Calculated properties

ThTeF2 in Pmmn, #59 / r2SCAN / mean atomic volume 19.5 Å3/atom
ZnAl2SeS3 in Cm / LDA / mean atomic volume 20.3 Å3/atom
Ni3Fe2 in I4/mmm, #139 / EAM (force field) / mean atomic volume 11.2 Å3/atom
V3W5 in Im-3m / vdW-DF2 / mean atomic volume 15.9 Å3/atom